Computed values

Compound & Symmetry & Case & Theory & Vacuum work function [eV] \\
\hline
tetragonal TiNbRu$_{2}$ & P4/mmm & (111) slab & PBEsol & 3.8 \\
BiGeO4 & P2/c & (120) surface & r²SCAN+rVV10 & 6.1 \\
Rh3Ga3Ge4 & Im-3m & (211) surface & r2SCAN & 4.5 \\
monoclinic Tm$_{3}$S$_{4}$ & C2/m & (101) slab & r²SCAN+rVV10 & 3.1 \\
tetragonal CrNi & P4/mmm & (110) slab & r2SCAN & 4.2 \\
trigonal Ti$_{2}$NbTe$_{6}$ & P$\bar{3}$1m & (0001) slab & r²SCAN+D4 & 4.9 \\
monoclinic Pd$_{8}$Pt$_{2}$Ga & C2/m & (51$\bar{1}$) slab & r2SCAN & 5.2 \\
trigonal Pt$_{2}$ZnGa$_{2}$ & P$\bar{3}$m1 & (0001) slab & r2SCAN & 4.7 \\
LiScGe & P-62m & (30-31) surface & r2SCAN & 3.6 \\
BaSrCu2As2 & P-3m1 & (0001) surface & r2SCAN & 1.7 \\
hexagonal BaPd$_{5}$ & P6/mmm & (10$\bar{1}$0) slab & r2SCAN & 2.8 \\
MgHf3N4 & P63/mmc & (10-10) surface & r2SCAN & 2.9 \\